Calculated properties

clean Cu(111) surface, H2O adsorbed on a full inhibitor layer of benzenethiol (bound by PhSH → C6H5S* + ½ H2; 5.4 per nm²), 1.48 nm² cell by rev-vdW-DF2//r2SCAN+rVV10 (remark: r2SCAN+rVV10 missed its lab check on layers' densities and losses; includes a rearrangement of the surface) → molecular adsorption energy (negative if bound) 0.14 eV